Ce4Pa3UN8 [R-3m]; r²SCAN; nearest-neighbour bond length d(U–N) 2.37 Å; nearest-neighbour bond length d(Pa–N) 2.40 Å; nearest-neighbour bond length d(Ce–N) 2.61 Å
Li8Ta2O9 [#2]; r²SCAN; nearest-neighbour bond length d(Ta–O) 1.90 Å; nearest-neighbour bond length d(Li–O) 1.91 Å